First-principles data

r2SCAN run on MoPdNi2Ge2 (P4mm) (remark: doubtful: the average over energy may be far from the value at the Fermi level itself, and can even change the other way) finished: density of states within about 0.4 eV of the Fermi energy = 0.736 states/eV per atom
r2SCAN run on SrAu2Sn2 (P4/nmm) finished: ΔHf = -0.59 eV/atom
r2SCAN run on Cu2AlGaO4 (P2/c), 2 + 2 superlattice finished: ΔHf = -1.89 eV/atom
PBEsol run on Mo2CrTiC2N2 (P3m1), periodic 1/1 multilayer finished: volume = 9.5 Å3/atom
HISS run on V3Hf (P4/nmm) finished: volume = 15.6 Å3/atom
PBEsol run on La2AgAuIn6 (P4mm), 1 + 1 superlattice finished: bulk modulus K = 71 GPa
r2SCAN run on Fe2YLaC4 (P1), periodic 2/2 multilayer (remark: doubtful) finished: volume = 13.1 Å3/atom
r2SCAN run on Sc4Te2SeS (R3m), periodic 2/2 multilayer finished: density = 5.157 g/cc, average nearest-neighbor distance ⟨dNN⟩ = 2.723 Å, a-axis lattice constant = 3.857 Å, c-axis lattice parameter = 81.87 Å, average distance between S and its 6 nearest neighbours = 2.613 Å, average distance between Se and its 6 nearest neighbours = 2.700 Å
PET-OMat-S (machine-learned potential) run on Cu2SiGeAs2Te2 (R3m), periodic 1/1 multilayer finished: ΔHf = -0.02 eV/atom
HSE06 run on Zr2SiGe3 (Amm2) finished: density of states within about 0.4 eV of the Fermi energy = 0.589 states/eV per atom
PET-OMat-S (machine-learned potential) run on SmInTe2 (R-3m) finished: volume = 35.4 Å3/atom
MS2 run on TiZrGe2O8 (P2/c), periodic 2/2 multilayer finished: average electron effective mass = 4.93 m₀